Within r2SCAN+rVV10 with HSE06 band edges, orthorhombic SrSi6N8(100) on top of rhombohedral Fe2O3(10-11) is found to have a valence offset (film less substrate) of 0.739 eV and a conduction offset (film less substrate) of 1.74 eV.